First-principles data

| formula | theory | remark | result |
|---|---|---|---|
| Pm-3m SrTl(110) on P6/mmm YSi2(11-20) | r2SCAN+rVV10 | - | work of separation 1.11 J/m²; shortest distance across 2.80 Å; contact potential -0.551 eV |
| P63/mmc Sr(10-11) on Fm-3m LaS(100) | r2SCAN+rVV10 | - | work of separation 0.910 J/m²; shortest distance across 2.92 Å; contact potential 0.553 eV |
| OsSi(110) covered by CdTe(110) | r2SCAN+rVV10 | - | work of separation 1.52 J/m²; shortest distance across 2.72 Å; interface dipole -1.32 eV |
| BaGeF6(11-20) covered by hexagonal MoTe2(0001) | r2SCAN+rVV10 | - | work of separation 0.229 J/m²; shortest distance across 3.12 Å; interface dipole -0.0173 eV |
| Ru(10-10) covered by Y2BiO2(101) | r2SCAN+rVV10 | - | work of separation 2.09 J/m²; shortest distance across 2.17 Å; contact potential -1.23 eV |
| tetragonal BaTiO3(100) covered by Al(100) | r2SCAN+rVV10 | this method failed a lab check: work of separation | work of separation 1.84 J/m² |
| Ge(111) covered by As2Te3(100), coincidence cell 2 | r2SCAN+rVV10 | - | work of separation 0.645 J/m²; shortest distance across 2.48 Å; interface dipole -0.344 eV |
| Ge(100) covered by ZnCr2O4(100) | r2SCAN+rVV10 | - | work of separation 1.47 J/m²; shortest distance across 1.81 Å; interface dipole 1.16 eV |
| Rb2TeCl6(110) covered by BeSe(110) | r2SCAN+rVV10 | - | work of separation 0.308 J/m²; shortest distance across 2.23 Å; interface dipole 1.35 eV |
| SrSiO3(11-1) covered by ScNiSb(110) | r2SCAN+rVV10 | - | work of separation 0.865 J/m²; shortest distance across 2.10 Å; interface dipole 0.786 eV |
| zinc-blende BN(110) covered by SiO2(001) [P4_32_12] | r2SCAN+rVV10 | - | work of separation 2.38 J/m²; shortest distance across 1.41 Å; interface dipole 2.23 eV |
| BaSnO3(100) covered by CuAlTe2(001), coincidence cell 2 | r2SCAN+rVV10 | - | work of separation 0.376 J/m²; shortest distance across 2.56 Å; interface dipole 1.82 eV |
| Fm-3m ZrO2(111) on P63/mmc MoTe2(0001) | r2SCAN+rVV10 | - | work of separation 0.470 J/m²; shortest distance across 3.44 Å; interface dipole 0.442 eV |
| LaLuO3(111) covered by SnSe(100) [Pnma] | r2SCAN+rVV10 | - | work of separation 0.827 J/m²; shortest distance across 2.12 Å; interface dipole 1.79 eV |
| P63mc AlN(11-20) on R-3c CaCO3(10-14) | r2SCAN+rVV10 | - | work of separation 1.21 J/m²; shortest distance across 1.84 Å; interface dipole 0.452 eV |
| CaAgAs(10-10) covered by RhTe(10-11) | r2SCAN+rVV10 | this method failed a lab check: work of separation | work of separation 1.97 J/m² |
| TaN(10-11) [P-6m2] covered by Sb(0001) | r2SCAN+rVV10 | - | work of separation 2.49 J/m²; shortest distance across 2.87 Å; contact potential 0.147 eV |
| Cd(0001) in contact with ZrO2(101) (tetragonal zirconia type) | r2SCAN+rVV10 | this method failed a lab check: a work of adhesion's change between two substrates | work of separation 0.530 J/m²; work of adhesion (at most twice the metal's surface energy) 0.527 J/m²; contact angle 81.6 degrees |
| Bi2Te3(0001) covered by CoSi2(111) | r2SCAN+rVV10 | this method failed a lab check: work of separation | work of separation 0.543 J/m² |
| TlSe(100) covered by CdBr2(0001) [4H polytype] | r2SCAN+rVV10 | - | work of separation 0.187 J/m²; shortest distance across 3.58 Å; interface dipole -0.118 eV |
| ZnO(10-10) covered by t-HfO2(001) | r2SCAN+rVV10 | - | work of separation 1.87 J/m²; shortest distance across 1.95 Å; interface dipole 0.816 eV |
| Ni2B(211) covered by HoTl(110) | r2SCAN+rVV10 | - | work of separation 3.34 J/m²; shortest distance across 2.51 Å; contact potential -1.45 eV |
| RuAl(110) in contact with rock salt-type HfN(001) | r2SCAN+rVV10 | - | work of separation 3.39 J/m²; work of adhesion (at most twice the metal's surface energy) 3.39 J/m²; contact angle 75.3 degrees; spacing 2.40 Å |
| R-3m Ba3As2O8(01-15) on R-3m Sr3V2O8(01-15), fit 2 | r2SCAN+rVV10 | - | work of separation 1.66 J/m²; shortest distance across 2.47 Å; interface dipole -0.270 eV |
| ZnGeN2(010) covered by Ge2ON2(110) | r2SCAN+rVV10 | - | work of separation 3.24 J/m²; shortest distance across 1.82 Å; interface dipole -0.290 eV |
| PdCu3(111) covered by NbGe2(0001) | r2SCAN+rVV10 | - | work of separation 3.45 J/m²; shortest distance across 2.45 Å; contact potential -0.614 eV |
| P-4m2 InGaP2(100) [zincblende (110)] on Pnma Sb2S3(100) | r2SCAN+rVV10 | - | work of separation 0.396 J/m²; shortest distance across 2.70 Å; interface dipole 0.423 eV |
| Cmcm ZrSi(010) on Fm-3m Rh(100), fit 2 | r2SCAN+rVV10 | - | work of separation 4.91 J/m²; shortest distance across 2.25 Å; contact potential -0.618 eV |
| TaS3(10-1) covered by Zr(10-10) | r2SCAN+rVV10 | - | work of separation 4.24 J/m²; shortest distance across 2.50 Å; contact potential -1.06 eV |
| TiO2(100) [P4_2/mnm] covered by Te2SO7(010) | r2SCAN+rVV10 | - | work of separation 0.317 J/m²; shortest distance across 2.22 Å; interface dipole -1.08 eV |
| Ta(110) in contact with BaO-terminated cubic perovskite-type BaZrO3(001) | r2SCAN+rVV10 | this method failed a lab check: a work of adhesion's change between two substrates | work of separation 1.08 J/m²; work of adhesion (at most twice the metal's surface energy) 1.08 J/m²; contact angle 128 degrees |
| Fd-3m HfMo2(100) on Pnma TiSi(110) | r2SCAN+rVV10 | - | work of separation 4.49 J/m²; shortest distance across 2.37 Å; contact potential -0.550 eV |